DFT results

CsLaTl2I6 [R3, rhombohedral] (using the RbLaTl2I6 cell parameters) was studied in HSE06, where its avg. NN distance r_NN equals 3.296 angstrom and its average Cs-site bond length (6 nearest neighbors) equals 3.854 angstrom.